DFT results

compound & theory & remark & result \\
\hline
amorphous Zr47Al29Ta24 oxide & r2SCAN+rVV10 & a learned potential made the glass & material density 5.746 g/cm³; E-modulus 136 GPa; cation coordination number (mean) 5.89; mean bond length ⟨d⟩ 2.028 Å; formation energy -3.37 eV/atom \\
In₆Sb₆₀Se₅Te₂₉ glass & r2SCAN with HSE06's shift & a learned potential made the glass; this method failed a lab check: Tauc gap, between like materials & theoretical Tauc gap 0.249 eV \\
As₁₁Sb₂₀Se₅₂Si₁₇ glass & r2SCAN+D3 & a learned potential made the glass & formation energy -0.222 eV/atom \\
As₂₄Ge₅Sb₅Se₆₆ glass & r2SCAN+rVV10 & a learned potential made the glass & material density 4.458 g/cm³; E-modulus 14.6 GPa; average coordination number 2.40; mean bond length ⟨d⟩ 2.438 Å; formation energy -0.0745 eV/atom \\
Al₀.₇₃B₀.₁₁Si₀.₀₈Ti₀.₀₈O₁.₅₈ glass & DFT-r2SCAN & a learned potential made the glass & low-frequency dielectric constant 7.95 \\
a-Al₈Ge₅.₉Te₂₀.₈O₆₅.₃ & r2SCAN with HSE06's shift & a learned potential made the glass & theoretical Tauc gap 3.86 eV; n (λ = 633 nm) 1.980 \\
Si₀.₅₉Al₀.₄₁OxNy glass (N/(N+O) = 0.59) & r2SCAN+rVV10 & a learned potential made the glass & material density 2.999 g/cm³; E-modulus 186 GPa; cation coordination number (mean) 4.13; mean bond length ⟨d⟩ 1.772 Å; formation energy -1.87 eV/atom \\
As₁₄Sb₂₆Se₆₀ glass & r2SCAN with HSE06's shift & a learned potential made the glass & n (λ = 1550 nm) 3.191 \\
Ge₁₃Sb₂₂Se₅₀Sn₁₅ glass & DFT-r2SCAN & a learned potential made the glass & low-frequency dielectric constant 31.6 \\
Zr₀.₅₂Hf₀.₃₇La₀.₁₁O₁.₉₄₅ glass & r2SCAN+rVV10 & a learned potential made the glass & material density 7.076 g/cm³; E-modulus 137 GPa; cation coordination number (mean) 6.57; mean bond length ⟨d⟩ 2.170 Å; formation energy -3.71 eV/atom \\
La₀.₃₅Te₀.₆₅O₁.₈₂₅ glass & DFT-r2SCAN & a learned potential made the glass & low-frequency dielectric constant 16.6 \\
non-crystalline B₁₇Co₁₁Mo₅₅Ta₁₇ & DFT-r2SCAN & a learned potential made the glass & material density 10.80 g/cm³; average coordination number 12.2; mean bond length ⟨d⟩ 2.734 Å; formation energy 0.0690 eV/atom \\
Sb₁₉Se₄₁Si₁₂Te₂₈ glass & DFT-r2SCAN & a learned potential made the glass & low-frequency dielectric constant 19.4 \\
Sn₀.₄₉In₀.₃₁Ga₀.₁₁Al₀.₀₉O₁.₇₄₅ glass & r2SCAN+rVV10 & a learned potential made the glass & material density 6.357 g/cm³; E-modulus 127 GPa; cation coordination number (mean) 5.56; mean bond length ⟨d⟩ 2.060 Å; formation energy -1.90 eV/atom \\
Zn₀.₅Si₀.₃Ge₀.₂O₁.₅ glass & r2SCAN with HSE06's shift & a learned potential made the glass & n (λ = 633 nm) 1.734 \\
Al₀.₆₇Ti₀.₃₃O₁.₆₆₅ glass & r2SCAN with HSE06's shift & a learned potential made the glass & theoretical Tauc gap 4.26 eV; n (λ = 633 nm) 1.948 \\